Calculated properties

AlN (#216), substitutional C on the Al site at the (111) intrinsic stacking fault, net charge +1, measured from its energy in the bulk on whichever side of the polar fault is lower in energy
functional: r2SCAN (VASP)
remark: not checked against measurements; uncertain by about 0.02 eV from the potential step across the fault
site energy at 0.3 Å from the fault center toward the cation face (hexagonal stacking): 0.153 eV
E_site (hexagonal stacking, 2.2 Å from the fault midplane toward the anion face): 0.388 eV
site energy at 2.8 Å from the fault center toward the cation face (cubic stacking): 0.010 eV
site energy at 4.7 Å from the fault center toward the anion face (cubic stacking): 0.501 eV
site energy at 12.3 Å from the fault center toward the anion face (cubic stacking): 0.512 eV